Zn at the Σ5 symmetric tilt grain boundary with [001] tilt axis and (310) GB plane in bcc Mo (solute concentration at the boundary of 1 atom/0.78 nm²) was studied in DFT-r2SCAN (remark: this method missed its lab check), where its min E$_{seg}$ vs. substitutional solute in bulk Mo (E$_{seg}$ < 0: segregation favored) equals -0.36 eV. Within DFT-r2SCAN, Re at the coincidence interface of Mo(110) with Si-terminated 3C-SiC(111) (one solute atom per 0.84 nm², matched at 6:5 surface cells, rotated by 19.5°, SiC strained by 2.3% and 0.2%) (remark: not checked against measurements; an idealized interface, with no sites tried inside the SiC) is found to have a min E$_{seg}$ vs. substitutional solute in bulk Mo (E$_{seg}$ < 0: segregation favored) of -0.20 eV. Within DFT-r2SCAN, Sn segregated to the coincidence interface between Mo(001) and TiN(001) (solute occupying an Mo site 2.9 Å from the interface plane, one per 0.79 nm², surface cells matched 8:9, rotated by 45°, TiN strained -0.7% and -0.7%) (remark: not checked against measurements; an idealized interface, with no sites tried inside the TiN) is found to have a dopant or impurity segregation energy, bulk Mo substitutional site as zero (negative if trapped) of -0.41 eV. Within DFT-r2SCAN, Mn at the coincidence interface of Mo(110) with O-terminated α-quartz SiO2(0001) (one solute atom per 1.19 nm², matched at 17:6 surface cells, rotated by 4.7°, SiO2 strained by -0.9% and -4.3%) (remark: not checked against measurements; an idealized interface, with no sites tried inside the SiO2; the partner has distorted) is found to have a min E$_{seg}$ vs. substitutional solute in bulk Mo (E$_{seg}$ < 0: segregation favored) of -0.87 eV.